Mg3TcN4 (Pmn21) by HSE06 -> sizes of the largest moments within atomic spheres (Tc) 0.47 μB
C15H17ClO (P21) by r²SCAN + SOC -> valence spin splitting 0.00 meV, conduction spin splitting 0.00 meV
K3Bi2CrSe6 (C2/m) by r²SCAN+rVV10 -> mean electron effective mass 2.70 electron masses
Ni4GeSb (Cmcm) by r2SCAN -> field gradient Vzz (Ge) -10.1 ×10²¹ V/m², field gradient's asymmetry (Ge) 0.49, quadrupole coupling size (Ge) 47.7 MHz, highest NQR line (Ge) 7.79 MHz, field gradient Vzz (Sb) 5.20 ×10²¹ V/m², field gradient's asymmetry (Sb) 0.06
tetrapotassium orthosilicate (P21/c) by r2SCAN -> electron mass (at 3° from [10−1]) 0.52 m_e, electron mass (across that direction) 0.50 m_e
ordered In0.5Ga0.5MoO4 (P-3m1) by r²SCAN+U -> nearest neighbours (Mo–O) 1.72 Å, nearest neighbours (Ga–O) 1.95 Å, nearest neighbours (In–O) 2.90 Å
Sr2Cu3Au (Fmmm) by r2SCAN -> mean Bader basin volume (Sr) 19.5 Å³, mean Bader basin volume (Cu) 22.3 Å³, mean Bader basin volume (Au) 31.5 Å³
Co3SnB (Pm-3m) by r2SCAN -> colour CIELAB (L*) 77, colour CIELAB (a*) -5, colour CIELAB (b*) 10, colour CIELAB (C*) 12